Formula	Space group	Case	Theory	Remark	E_surf [J/m²]
Mg4Pt2Ga3	C2/m	(001) face, 10.9 Å slab	LDA	doubtful: it includes the strain energy of another functional's geometry	1.2
Hf2MoPd	Fm-3m	(110) face, 6.9 Å slab	HSE06	doubtful: it includes the strain energy of another functional's geometry	2.3
In2Al	Fddd	(010) face, 4.8 Å slab	vdW-DF	doubtful: it includes the strain energy of another functional's geometry	0.4
GeSi6C	R3m	(11-20) face, 7.4 Å slab	BLYP	doubtful: it includes the strain energy of another functional's geometry	1.0
SrCaSb	I4/mmm	(100) face, 12.1 Å slab	r²SCAN	-	0.7
MgCu3Zn2	P63/mmc	(10-10) face, 7.2 Å slab	PBEsol	-	1.6
V3W5	P4/mmm	(110) face, 10.9 Å slab	GAM	doubtful: it includes the strain energy of another functional's geometry	3.8
Y2C	Fd-3m	(001) face, 10.2 Å slab	MS0	doubtful: it includes the strain energy of another functional's geometry	0.9
LaAlGe2	Cmcm	(001) face, 7.1 Å slab	LDA	doubtful: it includes the strain energy of another functional's geometry	0.6
Cu2InAlS2Se2	C2	(100) face, 11.0 Å slab	PBEsol	-	0.8
Mg3La3Ir2Au	P-62m	(10-10) face, 6.5 Å slab	PET-OMAD-S (machine-learned potential)	-	1.0
AuCuIn	I4mm	(100) surface, 8.5 Å film	PBEsol	-	1.1
YPt2GaGe	P4/nmm	(100) face, 4.1 Å slab	r²SCAN+SOC	doubtful: it includes the strain energy of another functional's geometry	1.2
Y5SnSe4	I4/m	(100) face, 9.2 Å slab	r²SCAN	-	0.8
AgIn5Sb	I4mm	(100) surface, 4.9 Å film	PET-OMat-S (machine-learned potential)	doubtful: the cell's symmetry or starting geometry may have kept it from a lower structure	0.4
Ca2Sc2Sb2P	I4/mmm	(100) surface, 4.8 Å film	SG4	doubtful: it includes the strain energy of another functional's geometry	0.7
UPdIn	P-62m	(10-10) face, 12.4 Å slab	LDA	-	1.7
HfCrN	P4/nmm	(100) face, 6.2 Å slab	PBEsol	-	3.2
Sc3Au2Cu	P4/mmm	(101) face, 6.3 Å slab	r²SCAN+SOC	doubtful: it includes the strain energy of another functional's geometry	1.5
ordered InAs0.5Sb0.5	P4/nmm	(100) face, 8.5 Å slab	HSE06	doubtful: it includes the strain energy of another functional's geometry	0.3
RbLaS2	R-3m	(11-20) face, 8.5 Å slab	SCAN+rVV10	doubtful: it includes the strain energy of another functional's geometry	0.7
CaRhSn2	Cmcm	(001) surface, 14.9 Å film	SCAN+rVV10	doubtful: it includes the strain energy of another functional's geometry	1.1
FeSb2	Pnnm	(010) surface, 12.9 Å film	PBEsol	doubtful	1.2
VSn	I4/mmm	(001) face, 14.8 Å slab	PET-OMat-S (machine-learned potential)	-	0.5